DFT results

monoclinic Ru1 Sc2 Si2 (C2/m, #12); r²SCAN; pressure derivative of the highest mode frequency: 3.9 cm-1/GPa; Grueneisen coefficient of the highest-lying vibrational mode: 1.19; γ_min for phonon modes with ω ≥ 50 cm-1: 0.7; modulus of volume elasticity: 129 GPa
rock salt argentous fluoride (Fm3̄m, #225); r²SCAN; pressure derivative of the highest mode frequency: 7.9 cm-1/GPa; Grueneisen coefficient of the highest-lying vibrational mode: 3.06; γ_min for phonon modes with ω ≥ 50 cm-1: 3.06; modulus of volume elasticity: 75 GPa; vs experimental value: bulk modulus 61 GPa (6-coordinated)